HSE06-D3(BJ)//r2SCAN+rVV10 run on a-MoO3 with 4.1 OH/nm² (Mo native oxide model), reaction MoO2(acac)2 → MoO2(acac)* + acac* (with further changes of bonds; MoO2(acac)2 = bis(acetylacetonato)dioxomolybdenum), 1.46 nm² cell (remark: not checked against measurements; one patch of a glass that a learned potential made) finished: final-state energy with products adsorbed, relative to reactants at infinite separation = -1.46 eV
HSE06 on r2SCAN+rVV10 geometries run on polar o-phase HfO2 with Zr on 50% of cation sites, the dopants occupying neighbouring cation planes one after another, perpendicular to the Pca2_1 c axis, stress-free, Hf16Zr16O64 cell, lowest unconstrained path found for polarization reversal in 32 formula units (remark: not checked against measurements) finished: transition-state energy for polarization switching, relative to the initial polar state = 68.2 meV per formula unit
DFT-HSE06 run on c-BN, Cl_N, charge +1, 1 unpaired electron finished: Cl self-force constant along the softest principal axis = 24.4 eV/Å², intermediate principal on-site spring constant k_mid of chlorine = 29.9 eV/Å², largest eigenvalue of the on-site force-constant matrix of Cl = 29.9 eV/Å²
rev-vdW-DF2 run on Mo((CH3)3CNH)N adsorbed on Mo/N-terminated β-Mo2N(001) finished: Bader charge on the adsorbate (net) = -0.74 e, adsorbate-induced work function change, one adsorbate per 1.08 nm² = -0.40 eV, highest adsorbate normal-mode frequency (harmonic approximation) = 3247 cm-1
rev-vdW-DF2 run on reaction Ti(CH3CH(CH3)O)4(g) + 5 AlH3(N(CH3)3)(g) → TiAl(s) + 4 AlH2(CH3CH(CH3)O)(g) + 5 N(CH3)3(g) + 7/2 H2(g) (remark: this method missed its lab check, putting depositions too far uphill) finished: reaction energy without zero-point or thermal corrections = 3.83 eV, Gibbs free energy of reaction at 200 °C and 1 bar partial pressure of each gas = -1.09 eV, Gibbs free energy of reaction at 300 °C and 1 bar partial pressure of each gas = -2.01 eV, Gibbs free energy of reaction at 400 °C and 1 bar partial pressure of each gas = -2.94 eV
rev-vdW-DF2 run on surface reaction CCN_ads → CN_ads + C_ads at the Ni/Si-terminated (111) surface of NiSi (remark: this method missed its lab check) finished: activation energy from the adsorbed reactant = 2.10 eV
HSE06 on r2SCAN geometries run on BeO (space group P63mc), intrinsic I1 fault on the (0001) plane finished: −eΔφ across the fault, going toward the cation face (φ = electrostatic potential) = -0.132 eV
ωB97M-V//ωB97X-D3(BJ) run on gas-phase oxidative addition Ru(Me-amd)2(CO) + H2O → RuH(Me-amd)2(OH)(CO), Me-amd: N,N'-dimethylacetamidinate (remark: this method missed its lab check on activation energies; part of the path wasn't followed, so the barrier may be higher) finished: ΔH‡ (298 K, singlet path, vs. separated reactants) = 81.6 kJ mol⁻¹
DFT-HSE06 run on α-quartz SiO2 (space group P3221), N on O's site next to interstitial F, charge -1, spin 1/2, about C1 symmetry, nucleus: O with 2 Si at 1.59 to 1.72 Å, 2.5 Å from the atom with the most spin finished: ¹⁷O HFC principal value Aii (lowest in magnitude) = -7.08 MHz, intermediate-magnitude principal value of the ¹⁷O hyperfine tensor = -7.27 MHz, ¹⁷O principal hyperfine coupling constant (largest in magnitude) = -18.7 MHz, core-polarization contribution to the ¹⁷O isotropic hyperfine coupling constant = 2.63 MHz
DFT-r2SCAN run on amorphous InGaZnO4 (cooled at 3 K/ps), Ga atom (bonded to 4 O at 1.82 to 1.88 Å) (the higher in coupling of 2 such), defect-free, quenched sample 8 (remark: such values missed their lab check; a learned potential made the glass) finished: NQCC C_Q for Ga-71 = 17.1 MHz, EFG asymmetry parameter η = 0.56
rev-vdW-DF2 run on CH2NH adsorbed on Si-terminated PtSi(011) (axes b < a < c) (remark: this method missed its lab check) finished: adsorbate binding energy (negative = attractive) = -2.01 eV, formation energy w.r.t. CH4(g) + NH3(g) + H2(g) = 0.39 eV
r2SCAN+rVV10 run on HfSiO4 in the amorphous state, one triplet O2 molecule, at one cell's lowest site, centred 3.04 Å from the nearest atom of the undisturbed glass, closest contact O to O 2.94 Å, at rest (remark: a learned potential made the glass; the search can miss sites where the gas takes an electron or reacts) finished: harmonic wavenumber ν̃ of the highest-frequency guest mode in a rigid glass matrix = 1630 cm-1, guest harm. vib. freq. (2nd highest, glass fixed) = 110 cm-1, ω_harm of the guest (3rd highest mode, fixed host) = 90 cm-1, 4th highest harmonic eigenfrequency of the guest with the glass immobilised = 50 cm-1, 5th highest harmonic eigenfrequency of the guest with the glass immobilised = 50 cm-1, 6th highest harmonic eigenfrequency of the guest with the glass immobilised = 30 cm-1
optB88-vdW//r2SCAN+rVV10 run on a-Al2O3 (7.2 OH/nm²), reaction C2H5S2* + H* → ethanedithiol at a full inhibitor layer of 1,2-ethanedithiol (bound by ethanedithiol + OH* → C2H5S2* + H2O; 2.7 per nm²), 1.11 nm² cell (remark: r2SCAN+rVV10 missed its lab check on layers' densities and losses; one patch of a glass that a learned potential made; the reference surface relaxed to a lower form; the slab has a lower form) finished: kinetic barrier = 0.27 eV, ΔE_rxn (adsorbed products) = -0.09 eV, reaction energy including product desorption = 1.18 eV, gaseous product desorption energy = 1.26 eV
LC-ωPBE-D3(BJ)/SMD//B3LYP-D4 run on the aqueous cleavage of the P-F bond of [PH(O)2-F]⁻ by OH⁻, 3 further explicit waters, etchant at 1 mol/L, direct path with no adduct (remark: this method missed its lab check; the change with temperature is unreliable; continuum solvation is poor at so high a charge) finished: log10 k (Eyring, per bond, k in s⁻¹, 80 °C, 1 M etchant) = -1.4
DFT-HSE06 run on amorphous SiO2 on rutile SnO2(101), O atom (bonded to 3 Sn at 2.04 to 2.11 Å; 5.7 Å into the rutile SnO2 from the interface) in a stack (remark: one small model of the interface) finished: IAO-derived net atomic charge q(O) in the ground state = -0.89 e
LAK on r2SCAN geometries run on amorphous phase of In-Ga-Zn-O with 1:1:2 cation stoichiometry, In atom (with a share of the trapped electrons; neighbours O at 2.15, 2.16 and 2.24 Å; nearest metal In at 2.87 Å; 3.95 Å from the defect) at interstitial H (charge -1; as a hydroxyl; nearest metals Zn at 2.5 Å, Zn at 2.6 Å, Ga at 2.9 Å, In at 3.4 Å and Ga at 3.5 Å) (remark: such values missed their lab check, which had only other elements; a learned potential made the glass; metals trap two of the electrons, and in HSE06 such forms are almost never as stable as charge +1; the sign means little, as η is near 1) finished: ¹¹⁵In quadrupolar coupling constant C_Q = -299 MHz, EFG asymmetry parameter η = 0.87
scalar-relativistic ωB97M-V run on an isolated pair of neutral Rb and Mo atoms, lowest electronic state found, classical scattering by the repulsive part of the potential, by centre-of-mass energy (remark: not checked against measurements) finished: σm at 100 eV = 4.91 Å², σm at 300 eV = 3.08 Å², σm at 1000 eV = 1.65 Å², σm at 3000 eV = 0.854 Å²
r2SCAN+rVV10 run on F-substituted anatase TiO2(101), with 3.4 O/nm² of the initially bare surface replaced by 2 F per O, 1.16 nm² cell finished: valence band maximum of the slab relative to vacuum = -9.06 eV, absolute conduction band edge energy of the slab (vacuum scale) = -6.31 eV
transition-state theory on HSE06-D3(BJ)//r2SCAN+rVV10 run on otherwise clean GaN(11-20) surface, reaction NH2* → NH* + H* (decomposition of an adsorbed fragment; the group's H moves to a surface N atom that is three or more bonds from its site, and its N atom bonds to a surface Ga atom that is two bonds from its site) at two bonded surface atoms (Ga-NH2 and N-H), 1.14 nm² cell (remark: r2SCAN+rVV10 missed its lab check on barriers) finished: log10(k/s⁻¹) at 700 °C = 3.8, log10(k/s⁻¹) at 900 °C = 5.3, log10(k/s⁻¹) at 1100 °C = 6.3
optB88-vdW//r2SCAN+rVV10 run on clean TiN(100), reaction WOCl4 → WOCl3* + Cl*, 1.16 nm² cell (remark: not checked against measurements) finished: final-state energy with products adsorbed, relative to reactants at infinite separation = -4.66 eV
r2SCAN+rVV10 run on P21/c monoclinic phase of Hf0.5Zr0.5O2 with Al dopants on 6.25% of cation sites and Ta co-dopants on 6.25%, clamped to the polar phase's (001) plane at +2% biaxial strain, in its own lowest orientation, one quasi-random Hf14Zr14Al2Ta2O64 cell finished: average Bader charge of Al = 2.60 e, average Bader charge of Hf = 2.72 e, average Bader charge of Zr = 2.68 e, average Bader charge of Ta = 3.04 e, average Bader charge of O = -1.36 e
HSE06 (relaxed in HSE06) + transition-state theory with r2SCAN prefactors run on interstitial H in amorphous In-Zn oxide (In:Zn = 2:1), 168-atom sample no. 3 (remark: a learned potential made the glass; the activation energy is too high, to judge by measurements; the highest saddle's energy is only estimated) finished: log D (base 10, D in cm²/s) for the +1 charge state at 100 °C = -24.0, log D (base 10, D in cm²/s) for the +1 charge state at 200 °C = -19.4, log D (base 10, D in cm²/s) for the +1 charge state at 300 °C = -16.4, log D (base 10, D in cm²/s) for the +1 charge state at 400 °C = -14.2
r2SCAN+rVV10 run on polar Pca2₁ HfO2 containing Sr on 3.12% of cation sites together with compensating O-site vacancies on 1.56% of O sites, stress-free, one quasi-random Hf31SrO63 cell, single domain, axis 1 the long one and 3 along the polarization as counted from fluorite (remark: not checked against measurements) finished: elastic tensor component C44 = 95 GPa, elastic tensor component C55 = 91 GPa, elastic tensor component C66 = 127 GPa
HSE06 on r2SCAN+rVV10 geometries run on substrate-free HfO2 film 6 cation layers thick, cut parallel to the (100) plane of the non-polar Pbcn crystal, indexed on a 4.9 × 5.7 × 5.2 Å cell, at +1.5% biaxial strain, bare (remark: not checked against measurements; the k-mesh can miss a band edge) finished: bulk-referenced electron affinity (average of the two surfaces) = 2.62 eV